Simulation summary

PET-OMAD-S (machine-learned potential) run on HgMgSeTe [No. 6] finished: transverse speed of sound in a polycrystal = 1.410 km/s, elastic Debye temperature = 151.3 K
PET-OMAD-S (machine-learned potential) run on BC2Mo2Sc2 [No. 1] finished: transverse speed of sound in a polycrystal = 4.165 km/s, elastic Debye temperature = 583.5 K
SevenNet-0 (machine-learned potential) run on Al6CuNiTi4 [No. 164] finished: transverse speed of sound in a polycrystal = 3.516 km/s, elastic Debye temperature = 474.0 K
DFT (r2SCAN) run on Ge5Nb2SiTi [No. 5] finished: transverse speed of sound in a polycrystal = 4.041 km/s, elastic Debye temperature = 529.1 K
MACE-MPA-0 (machine-learned potential) run on Mo10Ta2TiW3 [No. 47] finished: transverse speed of sound in a polycrystal = 3.029 km/s, elastic Debye temperature = 400.5 K
DFT (r2SCAN) run on GaIn2La3Rh2 [No. 38] finished: transverse speed of sound in a polycrystal = 1.652 km/s, elastic Debye temperature = 188.9 K
DFT (r2SCAN) run on La4Pd4Sn3Zn [No. 6] finished: transverse speed of sound in a polycrystal = 1.746 km/s, elastic Debye temperature = 203.1 K
SevenNet-l3i5 (machine-learned potential) run on Co3Ir3Rh3TaV2 [No. 2] finished: transverse speed of sound in a polycrystal = 2.705 km/s, elastic Debye temperature = 378.5 K